At the transition-state theory on r2SCAN+rVV10 (no better than guessing on published processes) level, the initial uptake of bis(ethylbenzene)molybdenum with no inhibitor on oxidised Co, modelled as wurtzite CoO(0001) with 5.7 nm⁻² bridging OH, against amorphous SiO₂ with 4.1 nm⁻² OH (at 10 Pa precursor) (remark: this method missed its lab check on sticking probabilities; first steps on ideal surfaces, not a film's selectivity; one patch of a glass that a learned potential made; the limits are for a further step that takes 1 s or no time; the slab has a lower form; this approach missed its lab check on selectivity; uptake on SiO2 is rough; uptake on oxidised Co may be too low) shows a lower bound of log10 of the oxidized-Co-to-SiO₂ uptake-rate ratio at 150 °C of 1.6, a lower bound of log10 of the oxidized-Co-to-SiO₂ uptake-rate ratio at 250 °C of 1.4, a lower bound of log10 of the oxidized-Co-to-SiO₂ uptake-rate ratio at 350 °C of 1.3, a log10(r_ox-Co/r_SiO₂) upper bound (150 °C) of 3.1, a log10(r_ox-Co/r_SiO₂) upper bound (250 °C) of 5.2 and a log10(r_ox-Co/r_SiO₂) upper bound (350 °C) of 6.7.